Simulation summary

Li₃OF (Pm3̄m, #221)
functional: TDDFT on the F centre (PBE0, in an embedded cluster)
mean energy of the F centre's absorption band by TDDFT: 5.09 eV
photon energy of the lowest part of the F centre's band by TDDFT: 5.09 eV
splitting of the F centre's band by TDDFT: 0.00 eV

PbCl2-type BaF₂
functional: TDDFT on the F centre (PBE0, in an embedded cluster)
mean energy of the F centre's absorption band by TDDFT: 3.20 eV
photon energy of the lowest part of the F centre's band by TDDFT: 3.13 eV
splitting of the F centre's band by TDDFT: 0.20 eV

NaLiO (Pnma, #62)
functional: TDDFT on the F centre (PBE0, in an embedded cluster)
mean energy of the F centre's absorption band by TDDFT: 4.35 eV
photon energy of the lowest part of the F centre's band by TDDFT: 4.06 eV
splitting of the F centre's band by TDDFT: 0.48 eV